DFT results

Compound  Symmetry  Method  Result
SrAs2  P21/m  r²SCAN+rVV10  spectral position of the reflectivity minimum 510 nm; reflectance at the dip 34 %
ordered GaAs₀.₂₅P₀.₇₅  P-43m  r2SCAN  energy separation ΔE to the next valence band 0.00 eV